HZO (Pc), (001) plane strained biaxially by -1% by DFT (PBEsol) → atomic volume 11.0 A^3/atom
Li3SeS2 (P4/mmm), at p = 5 GPa by DFT (PBE) → lattice parameter a 2.870 angstrom, unit-cell edge length c 10.61 angstrom, ρ 3.115 g/cm3, average distance from each atom to its closest neighbor 2.627 angstrom, minimum first-shell distance around Se 2.870 angstrom, d_max from Se to its first coordination shell 2.872 angstrom
CdZnS2 (P3m1), uniaxial strain ∥ [0001]: +2% by GW (G0W0 from PBE) → calculated energy band gap 2.29 eV
Sc2InAlO6 (R3), ordered R3 structure with 77% unlike-atom pairs by SCAN (remark: doubtful: it includes the strain energy of another functional's geometry) → ΔE relative to the R3 ordered structure (54% unlike pairs) 7.099 meV/atom
Mg3ZnO4 (P4/mmm) by r2SCAN meta-GGA → calculated smallest direct gap 4.338 eV
Al2NP (R3m) by DFT (PBEsol) → Hill-averaged shear modulus GH 53.86 GPa, VRH-averaged elastic modulus E 139.4 GPa, stiffness matrix element C11 180.3 GPa, stiffness matrix element C12 63.30 GPa, stiffness matrix element C13 68.58 GPa, stiffness matrix element C33 272.0 GPa
Si2CGe (P3m1), uniaxial strain ∥ [11-20]: +1.6% by DFT (PBEsol) → electronic DOS in a window of about ±0.2 eV centered on the Fermi energy 0.186 states/eV per atom, stress along the uniaxial loading direction (positive for tension) 1.804 GPa
InGaCuO4 (R3m), +2% uniaxial strain along [0001] by PW91 → calculated energy band gap 0.00 eV
ferroelectric lithium niobate (R3c), uniaxial strain ∥ [11-20]: -2% by DFT (PBEsol) → lattice parameter a 5.126 angstrom, unit-cell edge length c 13.88 angstrom, ρ 4.723 g/cm3, average distance from each atom to its closest neighbor 1.905 angstrom, minimum first-shell distance around Nb 1.869 angstrom, d_max from Nb to its first coordination shell 2.146 angstrom [observed: unstrained LiNbO3 (R3c): a = 5.148, c = 13.863 Å (297 K); unstrained LiNbO3 (trigonal, R3c): density 4.65 g/cm³]
cubic perovskite potassium iron(II) fluoride by r2SCAN meta-GGA (remark: not the ground state) → total magnetic moment per atom 0.00 Bohr magnetons per atom
rock-salt silver bromide (Fm-3m) by PBEsol+D3(BJ) → polycrystalline Poisson's ratio ν (Hill average) 0.411, polycrystalline longitudinal sound velocity 3.271 km s⁻¹, isotropic aggregate VS 1.269 km s⁻¹, Debye temperature from elastic constants 153.1 K [observed: Poisson's ratio 0.397 (NaCl type, polycrystal, Voigt average from single-crystal elastic constants), longitudinal speed of sound 3.06 km/s (low temperature, LA phonon velocity near zone centre), Debye temperature 144 K (298 K, calorimetric, fitted to room-temperature data)]
CoTiAl2 (R3m), lattice fixed to that of CoCuAl2 by DFT (PBEsol) → average distance from each atom to its closest neighbor 2.485 angstrom, average Ti-site bond length (12 nearest neighbors) 2.640 angstrom
AgRu3 (Pm-3m), lattice fixed to that of Ru3Rh by DFT (PBEsol) (remark: without LO-TO splitting) → top zone-centre optical mode 251 1/cm
Fe2In (Cmmm) by DFT (PBEsol) (remark: not the ground state) → electronic DOS in a window of about ±0.4 eV centered on the Fermi energy 0.886 states/eV per atom, largest atomic spin magnetic moment 2.226 μ_B
In2GaAlSe6 (P-6m2) by DFT (PBE) (remark: without LO-TO splitting) → top zone-centre optical mode 330 1/cm
1T-nickel ditelluride, uniaxial strain ∥ [0001]: -3%, transverse dimensions constant by PBE+D3(BJ) → softest optical mode frequency at q = 0 (negative if unstable) 90.73 1/cm